First-principles data

crystal & space group & case & theory & remark & result \\
\hline
Sr-doped monoclinic Hf0.5Zr0.5O2 (P21/c) with Sr on 6.25% of cation sites and charge-compensating vacancies on 3.12% of O sites & - & lattice-matched to the polar phase's (001) plane under -2% biaxial strain, own minimum-energy orientation, cation disorder from a single Hf15Zr15Sr2O62 SQS & GGA-PBEsol & not checked against measurements & pseudocubic lattice parameter, shortest axis 4.939 Å; pseudocubic lattice parameter b_pc, with a_pc ≤ b_pc ≤ c_pc 5.160 Å; maximum pseudocubic lattice parameter 5.374 Å \\
β-Si3N4(0001) (F: 6.0 nm⁻², NH: 6.0 nm⁻²) plus 4.0 adsorbed HF per nm² & - & A = 1.50 nm² per surface cell & r2SCAN+rVV10 & a rebuilt layer, which a real surface needn't reach & number of severed backbonds in the slab cell 6 \\
HfO2 in the polar orthorhombic Pca2_1 structure with Gd replacing 12.5% and Si replacing 6.25% of the cations, charge-balanced by vacancies on 3.12% of the O sites & - & cell and ions relaxed to zero stress, single Hf26Gd4Si2O62 SQS cell, single-domain state, 1 along the long axis, 3 along P measured from the fluorite phase & r2SCAN+rVV10 & the polar phase is strongly distorted; functionals disagree widely & clamped-ion contribution to the piezoelectric constant e33 0.41 C/m²; internal-strain term of e33 -5.26 C/m² \\
Ir (111), bare & - & butanethiol adsorbed, slab cell with a surface area of 1.02 nm² & rev-vdW-DF2//r2SCAN+rVV10 & this method missed its lab check on desorption & energy change on adsorption of the intact molecule (negative if bound) -1.65 eV \\
RuHfGe & P-62m, no. 189 & geometry optimized at the r²SCAN level & PBEsol + Boltzmann transport with a constant mean free path & the same calculation in r2SCAN missed its lab check; a component's sign depends on the scattering that is assumed; so anisotropic that a polycrystal's value can lie far from the mean & ordinary R_H (B ∥ a, B → 0, 295 K) -3.01 ×10⁻¹⁰ m³/C; ordinary weak-field Hall coefficient at 295 K with the field along the c axis (negative for electron-like carriers) -19.1 ×10⁻¹⁰ m³/C; directional mean of the ordinary Hall coefficient for ω_cτ ≪ 1 at 295 K (R_H < 0 for electrons) -8.38 ×10⁻¹⁰ m³/C \\
Σ7 (111) twist grain boundary in fcc Au & - & - & r²SCAN & this method missed its lab check & grain boundary energy (γ_gb) 0.157 J m-2; area-normalized excess volume 0.17 Å \\
baddeleyite-type hafnia & - & substitutional Hg impurity at the Hf site, overall spin moment 1 μB when the defect charge is -3, 0 μB when it is -4, metastable arrangement when it is -3 & HISS & one charge is never the lowest (negative U); it has rearranged away from the named sites; the host also self-traps holes; such values missed their lab check & free-to-bound emission linewidth at 0 K (hole capture in charge state -4) 0.47 eV \\
gaseous tBuSH & - & name: tert-butanethiol & PBE0-D3(BJ)//ωB97X-D3(BJ) & - & vertical ionization potential 8.88 eV; ionization energy (adiabatic) 8.76 eV \\
amorphous SiO2 with 4.1 OH groups/nm² & - & surface O atom (bonded to Si, and to Al of the adsorbate; 2.2 Å below the adsorbate-free surface's top heavy atom) beside reacted AlHMe2 (split into C2H6Al (on O) and H (on Si)), adsorbate coverage of 0.69 per nm² & r2SCAN on r2SCAN+rVV10 geometries & one small patch, and a learned potential made the glass; the surface is metastable, as it has a lower form; other products may be lower & ground-state Bader charge of O -1.63 e; net Bader charge of the core-ionized oxygen atom, core-hole charge included -0.91 e \\
amorphous ternary oxide containing indium and gallium in a mole ratio of 2 to 1 & - & O atom (neighbours Ga at 1.86 Å (which has 4 O), Ga at 1.91 Å (5 O), In at 2.32 Å (6 O); 2.77 Å from the defect) at an O vacancy (charge +1; the missing O was bonded to 2 In and 2 Ga; nearest metals Ga at 1.8 Å, Ga at 1.9 Å, In at 2.6 Å, In at 2.9 Å and Ga at 3.4 Å) & HSE06 on r2SCAN geometries & not checked against measurements; a learned potential made the glass; this form is never the stable one in HSE06 & contact hyperfine parameter for O-17 -28.0 MHz; smallest-magnitude principal value of the ¹⁷O hyperfine tensor -18.2 MHz; ¹⁷O hyperfine coupling A_yy (intermediate-magnitude principal value) -18.3 MHz; largest-magnitude ¹⁷O A-tensor principal component -47.5 MHz \\
Si-N bond breaking in silicon nitride (modeled by the cluster Si(NH2)3-NHSiH3) by an aqueous etchant of HF plus H3PO4 & - & reactants plus 3 explicit H2O, preformed etchant complex conc. 1 M, associative mechanism & ωB97M-V/SMD//B3LYP-D4 & this method missed its lab check; in ωB97M-V/SMD it lies below a neighboring minimum, so is no barrier from that side & relative Gibbs energy of TS2 (hydrogen transfer, 25 °C, separated reactants as zero) -73.6 kJ/mol; Gibbs free energy change at 25 °C from the separated reactants to transition state 4 (H-transfer step) -99.2 kJ/mol \\
wurtzite AlN with Zn on 8.33% of the cation sites and Si on 8.33% of the cation sites & - & (0001) film at -3% biaxial strain, one quasi-random Al40Zn4Si4N48 cell & DFT-LDA & not checked against measurements & lattice parameter a 2.992 Å; c-axis lattice constant 5.044 Å \\